Formula	Space group	Case	Method	Remark	Isotropic ²⁹Si hyperfine coupling a [MHz]	Axial ²⁹Si hyperfine coupling b (A∥ = a + 2b) [MHz]
diamond cubic Si	#227	Rhᵢ, charge 0, spin 1/2, about C2v symmetry, nucleus: Si with 4 Si at 2.34 to 2.39 Å and 1 Rh at 2.50 Å, 2.5 Å from the atom with the most spin, mean of 2 alike	DFT-HSE06	sensitive to the k-mesh; the isotropic part lacks core polarization	-9.61	-7.94
4H-SiC	#186	nearest-neighbor Nᵢ–F_{C} pair, 4H polytype, charge +1, spin 1/2, on the hexagonal site of C, about Cs symmetry, nucleus: Si with 4 C at 1.88 Å, 4.26 Å from the atom with the most spin	r²SCAN on HSE06 geometries	a lower, rearranged state exists; the isotropic part lacks core polarization	-14.1	-4.11